Simulation summary

BaEu4Sc [P4/mmm]
functional: DFT-PBEsol
remark: without LO-TO splitting
highest optical phonon frequency at Γ: 155 cm^-1

NaSrAs [F-43m]
functional: optB88-vdW
remark: without LO-TO splitting
highest optical phonon frequency at Γ: 178 cm^-1